Calculated properties

DFT-r2SCAN predicts that Sb on the Si site at the Si-terminated CoSi2(111)/Si-terminated 3C-SiC(111) coincidence interface (A = 1.10 nm² per solute, coincidence lattice of 9:13 surface meshes, azimuthal rotation 13.9°, SiC strained by 1.5% and 1.5%) (remark: not checked against measurements; an idealized interface, with no sites tried inside the SiC; includes a transfer of charge that parted faces wouldn't have) has a bulk-to-surface segregation energy (substitutional in CoSi2 to the SiC fracture face, negative when the surface is preferred) of -2.31 eV.